Computed values

## monoclinic HfO2 with a fluorinated (001) face carrying bridging fluorine at an areal density of 7.6 nm⁻², N atom (bonded to N, and to Hf of the surface) of intact adsorbed N2, coverage 0.95 per nm²
r²SCAN on r²SCAN+rVV10 geometries results
remark: one of several forms of this termination; the surface is metastable, as it has a lower form; less sure, as electrons probably drifted into a level that the hole pulls down
net Bader charge of the core-ionized nitrogen atom, core-hole charge included: -0.64 e
adsorbate's uptake of Bader electrons in response to core ionisation (overstates the charge transfer): 0.45

## bare (10-10) face of GaN, surface N atom (bonded to H and 3 Ga; level with the adsorbate-free surface's top heavy atom) beside reacted H2O2 (split into HO2 (on Ga) and H (on N)), coverage 1.01 per nm²
r²SCAN on r²SCAN+rVV10 geometries results
remark: other products may be lower
ground-state QTAIM charge of N: -1.50 e
net Bader charge of the core-ionized nitrogen atom, core-hole charge included: -1.31 e